* AgAlO2 (I-42d): PBEsol+D3 formation enthalpy -1.95 eV/atom
* BeNaP(112̄0) (P6̄m2), 9.1 Å film: SCAN E_vac − E_VBM 4.07 eV